SiGe (F-43m) with a substitutional zinc concentration of 1.5×10²¹ cm⁻³ (6.25% of the silicon sublattice), long-range-ordered alloy, periodic impurities in the neutral charge state, lattice vectors from r2SCAN before doping, defect point group -43m
functional: r2SCAN
remark: not checked against measurements
mean NN distance d_NN of Zn: 2.417 Å
Zn off-center displacement: 0.00 Å
mean nearest-neighbour distance at the substitution site in the pristine host: 2.402 Å